With LAK on r²SCAN geometries, we obtain for a Zn atom (bonded to 4 O; 3.11 Å from the defect) at an O vacancy holding one H (charge +1; as H on metal; the missing O was bonded to 1 In, 1 Ga and 2 Zn; nearest metals Zn at 2.1 Å, Ga at 2.1 Å, In at 2.1 Å, Zn at 2.3 Å and Zn at 3.3 Å) in amorphous InGaZnO4 (remark: such values missed their lab check; a learned potential made the glass) a quadrupole coupling C_Q of ⁶⁷Zn of -14.4 MHz.